hexagonal La₃CdAlS₇ [P6₃] | DFT (r2SCAN) | DOS effective mass md* of the conduction band 2.0 mₑ | conduction-band effective DOS at 300 K 6.9e+19 per cm³ | energy difference between the first and second conduction bands 0.20 eV | effective mass of a hole (m*h) 2.4 mₑ | valence band DOS mass 4.0 mₑ | effective valence band density of states (300 K) 2e+20 per cm³
tetragonal Ca₂PdCu₃As₄ [P4̄m2] | DFT (r2SCAN) | Re εr at 633 nm wavelength -0.77 | ε″(633 nm) 5.3
CuCrTiSe4 [Imma] | DFT (r2SCAN) | elastic shear modulus 32.3 GPa | Young's modulus 85.3 GPa | Poisson ratio 0.32 | density 5.55 g/cm3 | B 79.9 GPa | universal anisotropy index A^U 0.12; vs experiment: CuCrTiSe4 (spinel, Fd-3m): density 5.575 g/cm³ (X-ray density)
Y2Ru3Ir [P63/mmc] | DFT (r2SCAN) | mean atoms-in-molecules (AIM) basin volume for Y 14.1 Å³ | mean atoms-in-molecules (AIM) basin volume for Ru 18.6 Å³ | mean atoms-in-molecules (AIM) basin volume for Ir 21.9 Å³
tetragonal La₃MgZn₂ [P4/mmm] | DFT (r2SCAN) | wavelength of the reflectance dip 540 nm | R at the reflectance dip 59 %
monoclinic Ca₅Zn₄ [C2/m] | DFT (r2SCAN) | N(EF) 0.77 per eV per atom
orthorhombic SrY₂Se₄ [Cmcm] | r2SCAN+rVV10 shifted to the HSE06 gap | index of refraction along a at a wavelength of 589 nm 2.71 | refractive index for 589 nm light polarised parallel to the b-axis 2.68 | c-axis refractive index at 589 nm 2.64
orthorhombic Mn₃NiPd₄ [Fmmm] | DFT (r2SCAN) | ΔEf -0.4 eV atom⁻¹
Hf6ZrTi2 [P6/mmm] | DFT (r2SCAN) | density of states at the Fermi energy including spin-orbit interaction 0.71 per eV per atom | spin-orbit-corrected cohesive energy E_coh 5.62 eV atom⁻¹
monoclinic V₂Pd₆Au [C2/m] | DFT (r2SCAN) | maximum sphere-projected spin moment 1.77 Bohr magnetons
Y2(CN2)NBr [Cmmm] | hybrid DFT (HSE06) | calculated band gap 2.9 eV
rhombohedral ordered W₁.₅Mo₁.₅Al [R32] | DFT (r2SCAN) | N(EF) 0.44 per eV per atom